Simulation summary

| Formula | Symmetry | Method | B_0 [GPa] |
|---|---|---|---|
| SrCdZn₃Se₅ | P2₁3, no. 198 | r²SCAN+rVV10 | 49 |
| BaSr₂O₃ | Immm, no. 71 | r2SCAN | 86 |